Computed values

We ran r2SCAN on Sc3AuO in P4/mbm and found that its compression modulus is 126 GPa.

When monoclinic Ge2Nb2O7 in P21, no. 4 is calculated with r2SCAN, the a-axis electron effective mass is 0.90 mₑ, the m_e* along b is 5.2 mₑ and the out-of-plane (⊥ ab) electron effective mass m* is 21 mₑ.

When TmCrTeO6 in P-31c is calculated with r2SCAN+U (remark: 4f levels left out; 4f moments left out), the bandgap pressure coefficient α_P is 21.5 meV/GPa, the calculated band-gap deformation potential dE_g/d ln V is -3.57 eV, the d(log moment)/d(log volume) is 0.12 and the bulk modulus (K) is 166 GPa.

We ran HSE06 on triclinic C34H22N6O14Zn4 in P-1, no. 2 and found that its calculated smallest direct gap is 4.18 eV and its calculated E_gap with SO coupling is 4.17 eV.

We ran r2SCAN on orthorhombic LaMg2Pd in Cmcm, no. 63 and found that its spectral width of the hyperbolic regime is 0.00 eV and its average interband ε₂ between 800 and 2500 nm is 36.

We ran r2SCAN on NbSb3(PO4)6 in R3 and found that its number of 3p electrons per phosphorus atom in filled states is 1.0, its occupied P 3p band center relative to the valence band maximum is -6.67 eV, its number of 2p electrons per oxygen atom in filled states is 4.9 and its occupied O 2p band center relative to the valence band maximum is -4.39 eV.

We ran r2SCAN on LaAgIn in Imm2 and found that its number of 5d electrons per lanthanum atom in filled states is 2.1, its La 5d-band center vs. E_F (occupied states) is -2.08 eV, its number of 4f electrons per lanthanum atom in filled states is 0.2, its La 4f-band center vs. E_F (occupied states) is -1.33 eV, its number of 4d electrons per silver atom in filled states is 9.7 and its Ag 4d-band center vs. E_F (occupied states) is -5.07 eV.

We ran r2SCAN on tetragonal Pt5SnSi in P4/mmm, no. 123 and found that its ΔH_f is -0.57 eV per atom.

We ran r2SCAN on tetragonal MgPd2CuH in P4/mmm, no. 123 and found that its number of 4d electrons per palladium atom in filled states is 9.5, its Pd 4d-band center vs. E_F (occupied states) is -3.49 eV, its number of 3d electrons per copper atom in filled states is 9.8, its Cu 3d-band center vs. E_F (occupied states) is -3.26 eV, its number of 1s electrons per hydrogen atom in filled states is 1.1 and its H 1s-band center vs. E_F (occupied states) is -8.09 eV.

We ran r2SCAN+U on trigonal CsPuSnI6 in P312, no. 149 and found that its occupied Sn 5s band center relative to the valence band maximum is -5.06 eV, its number of 5p electrons per tin atom in filled states is 1.6, its number of 5p electrons per iodine atom in filled states is 5.3 and its occupied I 5p band center relative to the valence band maximum is -1.64 eV.

We ran r2SCAN on cubic YAgAuZn in F-43m, no. 216 and found that its shortest Ag–Au distance is 2.93 Å, its shortest Y–Au distance is 2.93 Å and its shortest Y–Zn distance is 2.93 Å.

When tetragonal Ni2RhSb in P4/mmm, no. 123 is calculated with r2SCAN, the antimony electric field gradient (V_zz) is 3.99 ×10²¹ V/m², the (V_xx − V_yy)/V_zz at the Sb site is 0.00, the absolute value of eQV_zz/h at the antimony nucleus is 52.4 MHz and the highest Sb NQR frequency is 15.7 MHz.

We ran r2SCAN on tetragonal Li2La2Rh4B in I4/mmm, no. 139 and found that its absolute value of eQV_zz/h at the boron nucleus is 1.81 MHz and its highest B NQR frequency is 0.903 MHz.

When GaSiPS in P3m1 is calculated with r2SCAN+rVV10 shifted to the HSE06 gap, the long-wavelength refractive index is 2.73, the optical dielectric constant is 7.44, the n at 589 nm is 2.94, the birefringence in the long-wavelength limit is 0.174, the birefringence at a wavelength of 589 nm is 0.182 and the direct absorption onset at α = 1 μm⁻¹ is 2.80 eV.

We ran r2SCAN on YAuZn11 in C2/m and found that its average volume per atom is 15.5 A^3/atom.

We ran r2SCAN+rVV10 on tetragonal BaGaAlSe4 in P4/nbm, no. 125 and found that its G-modulus is 18.8 GPa, its elastic modulus (E) is 47.2 GPa, its Poisson ratio is 0.26, its ρ is 4.56 g cm⁻³, its bulk modulus (K) is 31.9 GPa and its universal elastic anisotropy (A_U) is 0.33.

When rhombohedral Pt2Te3 in R-3m, no. 166 is calculated with r2SCAN+rVV10, the real part of the dielectric function at 633 nm is -9.2 and the imaginary permittivity ε″ at 633 nm is 30.

We ran r2SCAN on Ba2Ca3Pd4 in P21/c and found that its ΔH_f is -0.61 eV per atom.

When Y6FeSn2 in P-62m is calculated with r2SCAN, the net magnetization is 0.052 T and the spin polarization at E_F is 21 %.

When monoclinic V3S4 in C2/m, no. 12 is calculated with HSE06, the maximum hole effective mass over all directions is 1.1 mₑ, the DOS effective mass m*_DOS (holes) is 0.58 mₑ and the 300 K effective density of valence-band states N_V is 1.1e+19 per cm³.

When tetragonal PrPt3B in P4mm, no. 99 is calculated with r2SCAN, the number of 5d electrons per praseodymium atom in filled states is 2.1, the Pr 5d-band center vs. E_F (occupied states) is -3.81 eV, the number of 5d electrons per platinum atom in filled states is 8.9, the Pt 5d-band center vs. E_F (occupied states) is -3.81 eV, the number of 2p electrons per boron atom in filled states is 2.5 and the B 2p-band center vs. E_F (occupied states) is -4.65 eV.

We ran r2SCAN on tetragonal CeSnOS2 in P4/nmm, no. 129 and found that its DOS at the Fermi level is 0.90 per eV per atom.

We ran r2SCAN on orthorhombic SmF3 and found that its C44 is 52.5 GPa, its C55 is 64.5 GPa and its C66 is 55.7 GPa.

We ran r2SCAN+rVV10 on rhombohedral Na4Ac3NpS8 in R-3m, no. 166 and found that its electron effective mass for density of states calculations is 0.34 mₑ, its effective conduction band density of states (300 K) is 4.9e+18 per cm³, its separation between the lowest conduction band and the next one of the same spin is 0.14 eV, its separation between the spin-up and spin-down conduction band minima is 0.17 eV, its hole effective mass m_h* is 4.3 mₑ and its DOS effective mass m*_DOS (holes) is 7.1 mₑ.